DFT results

Compound	Case	Theory	Remark	Result
the gas-phase reaction V(NCO)4 → V(NCO)3 + NCO	-	ωB97M-V//PBE0-D3(BJ)	not checked against measurements; unsure, as CCSD(T) disagrees	reaction enthalpy for bond cleavage at 298 K 297.6 kJ mol⁻¹; reaction Gibbs free energy at 298 K and 1 bar 251 kJ mol⁻¹; reaction Gibbs free energy at 500 K and 1 bar 217 kJ mol⁻¹; reaction Gibbs free energy at 700 K and 1 bar 183 kJ mol⁻¹
gas-phase reaction Cu(nacnac)(PMe3) → Cu(nacnac) + PMe3	nacnac: N,N'-dimethyl-2,4-pentanediiminato	ωB97M(2)//PBE0-D3(BJ)	this method missed its lab check	reaction enthalpy for bond cleavage at 298 K 153.4 kJ mol⁻¹
gas-phase reaction SnH3(OH) → SnH2(OH) + H	-	r2SCAN-D4//PBE0-D3(BJ)	-	reaction enthalpy for bond cleavage at 298 K 296.4 kJ mol⁻¹
the gas-phase reaction Si(NCO)(OMe)3 → Si(OMe)3 + NCO	-	ωB97M-V//PBE0-D3(BJ)	not checked against measurements	reaction enthalpy for bond cleavage at 298 K 541.1 kJ mol⁻¹; reaction Gibbs free energy at 298 K and 1 bar 493 kJ mol⁻¹; reaction Gibbs free energy at 500 K and 1 bar 459 kJ mol⁻¹; reaction Gibbs free energy at 700 K and 1 bar 425 kJ mol⁻¹
gas-phase reaction ScCp2(iBu) → ScCp2 + iBu	-	CCSD(T)//PBE0-D3(BJ)	not checked against measurements	reaction enthalpy for bond cleavage at 298 K 268.3 kJ mol⁻¹
gas-phase reaction Zn(iBu)Cl → ZnCl + iBu	-	ωB97M-V//PBE0-D3(BJ)	this method missed its lab check	reaction enthalpy for bond cleavage at 298 K 300.6 kJ mol⁻¹; reaction Gibbs free energy at 298 K and 1 bar 248 kJ mol⁻¹; reaction Gibbs free energy at 500 K and 1 bar 211 kJ mol⁻¹; reaction Gibbs free energy at 700 K and 1 bar 174 kJ mol⁻¹
gas-phase reaction WF5I → WF5 + I	-	ωB97M-V//PBE0-D3(BJ)	unsure, as CCSD(T) disagrees	reaction enthalpy for bond cleavage at 298 K 137.2 kJ mol⁻¹; reaction Gibbs free energy at 298 K and 1 bar 91 kJ mol⁻¹; reaction Gibbs free energy at 500 K and 1 bar 59 kJ mol⁻¹; reaction Gibbs free energy at 700 K and 1 bar 29 kJ mol⁻¹
gas-phase reaction InCl2(NSi2H6) → InCl2 + NSi2H6	NSi2H6: disilylamido	r2SCAN-D4//PBE0-D3(BJ)	not checked against measurements	reaction enthalpy for bond cleavage at 298 K 284.1 kJ mol⁻¹
gas-phase reaction MoO(NEtMe)4 → MoO(NEtMe)3 + NEtMe	-	ωB97M(2)//PBE0-D3(BJ)	not checked against measurements	reaction enthalpy for bond cleavage at 298 K 174.9 kJ mol⁻¹
gas-phase reaction InF3(NMe3) → InF3 + NMe3	-	r2SCAN-D4//PBE0-D3(BJ)	this method missed its lab check	reaction enthalpy for bond cleavage at 298 K 162.3 kJ mol⁻¹
gas-phase reaction Ba(NEtMe)2 → Ba(NEtMe) + NEtMe	-	CCSD(T)//PBE0-D3(BJ)	not checked against measurements	reaction enthalpy for bond cleavage at 298 K 259.8 kJ mol⁻¹
gas-phase reaction SiI(NMe2)3 → Si(NMe2)3 + I	-	r2SCAN-D4//PBE0-D3(BJ)	-	reaction enthalpy for bond cleavage at 298 K 326.9 kJ mol⁻¹
gas-phase reaction Ir(CO)3(NO) → Ir(CO)3 + NO	-	CCSD(T)//PBE0-D3(BJ)	not checked against measurements	reaction enthalpy for bond cleavage at 298 K 183.8 kJ mol⁻¹
gas-phase reaction TeH(NEtMe) → TeH + NEtMe	-	r2SCAN-D4//PBE0-D3(BJ)	not checked against measurements; spin-orbit coupling is treated only roughly	reaction enthalpy for bond cleavage at 298 K 143.6 kJ mol⁻¹
gas-phase reaction Y(iBu)3 → Y(iBu)2 + iBu	-	CCSD(T)//PBE0-D3(BJ)	not checked against measurements	reaction enthalpy for bond cleavage at 298 K 298.8 kJ mol⁻¹
the gas-phase reaction PtF3 → PtF2 + F	-	CCSD(T)//PBE0-D3(BJ)	not checked against measurements; spin-orbit coupling is treated only roughly	reaction enthalpy for bond cleavage at 298 K 206.5 kJ mol⁻¹
gas-phase reaction AsEt3 → AsEt2 + Et	-	CCSD(T)//PBE0-D3(BJ)	-	reaction enthalpy for bond cleavage at 298 K 263.3 kJ mol⁻¹
gas-phase reaction SnH3(OiPr) → SnH3 + OiPr	-	CCSD(T)//PBE0-D3(BJ)	not checked against measurements	reaction enthalpy for bond cleavage at 298 K 334.9 kJ mol⁻¹
the gas-phase reaction Zr(SiH3)4 → Zr(SiH3)3 + SiH3	-	r2SCAN-D4//PBE0-D3(BJ)	not checked against measurements	reaction enthalpy for bond cleavage at 298 K 214.4 kJ mol⁻¹
gas-phase reaction Ni(dmae)2 → Ni(dmae) + dmae	dmae: 2-dimethylaminoethoxo	ωB97M-V//PBE0-D3(BJ)	not checked against measurements; unsure, as CCSD(T) disagrees; a ground state's spin is unsure	reaction enthalpy for bond cleavage at 298 K 434.5 kJ mol⁻¹; reaction Gibbs free energy at 298 K and 1 bar 362 kJ mol⁻¹; reaction Gibbs free energy at 500 K and 1 bar 311 kJ mol⁻¹; reaction Gibbs free energy at 700 K and 1 bar 261 kJ mol⁻¹
gas-phase reaction Cr(CO)5(PMe3) → Cr(CO)5 + PMe3	-	PBE0-D3(BJ)	this method missed its lab check	reaction enthalpy for bond cleavage at 298 K 213.8 kJ mol⁻¹; reaction entropy change at 298 K, 1 bar 161 J/(mol K)
gas-phase reaction Al(iPr)3 → Al(iPr)2 + iPr	-	ωB97M(2)//PBE0-D3(BJ)	not checked against measurements	reaction enthalpy for bond cleavage at 298 K 302.1 kJ mol⁻¹
gas-phase reaction ReCp(CO)2(PEt3) → ReCp(CO)2 + PEt3	-	CCSD(T)//PBE0-D3(BJ)	not checked against measurements	reaction enthalpy for bond cleavage at 298 K 305.3 kJ mol⁻¹
gas-phase reaction TaCl3(OiPr)2 → TaCl3(OiPr) + OiPr	-	PBE0-D3(BJ)	not checked against measurements	reaction enthalpy for bond cleavage at 298 K 399.1 kJ mol⁻¹; reaction entropy change at 298 K, 1 bar 203 J/(mol K)
gas-phase reaction Ir(MeCp)(CO)2 → Ir(CO)2 + MeCp	-	r2SCAN-D4//PBE0-D3(BJ)	not checked against measurements; spin-orbit coupling is treated only roughly	reaction enthalpy for bond cleavage at 298 K 379.2 kJ mol⁻¹
gas-phase reaction SnCl4(OMe2) → SnCl4 + Me2O	-	ωB97M(2)//PBE0-D3(BJ)	not checked against measurements	reaction enthalpy for bond cleavage at 298 K 36.9 kJ mol⁻¹
gas-phase reaction SiF3Br → SiF2Br + F	-	CCSD(T)//PBE0-D3(BJ)	-	reaction enthalpy for bond cleavage at 298 K 668.3 kJ mol⁻¹
gas-phase reaction ScCl2(OEt) → ScCl2 + OEt	-	ωB97M-V//PBE0-D3(BJ)	not checked against measurements; unsure, as CCSD(T) disagrees	reaction enthalpy for bond cleavage at 298 K 476.3 kJ mol⁻¹; reaction Gibbs free energy at 298 K and 1 bar 427 kJ mol⁻¹; reaction Gibbs free energy at 500 K and 1 bar 392 kJ mol⁻¹; reaction Gibbs free energy at 700 K and 1 bar 356 kJ mol⁻¹
the gas-phase reaction InMe3(CO) → InMe3 + CO	-	ωB97M-V//PBE0-D3(BJ)	this method missed its lab check	reaction enthalpy for bond cleavage at 298 K 15.9 kJ mol⁻¹; reaction Gibbs free energy at 298 K and 1 bar -21 kJ mol⁻¹; reaction Gibbs free energy at 500 K and 1 bar -48 kJ mol⁻¹; reaction Gibbs free energy at 700 K and 1 bar -74 kJ mol⁻¹
the gas-phase reaction SCl → S + Cl	-	PBE0-D3(BJ)	not checked against measurements	reaction enthalpy for bond cleavage at 298 K 295.1 kJ mol⁻¹; reaction entropy change at 298 K, 1 bar 97 J/(mol K)
gas-phase reaction SnH3I → SnH3 + I	-	ωB97M(2)//PBE0-D3(BJ)	-	reaction enthalpy for bond cleavage at 298 K 273.3 kJ mol⁻¹
gas-phase reaction TaHF4 → TaF4 + H	-	PBE0-D3(BJ)	not checked against measurements	reaction enthalpy for bond cleavage at 298 K 277.1 kJ mol⁻¹; reaction entropy change at 298 K, 1 bar 115 J/(mol K)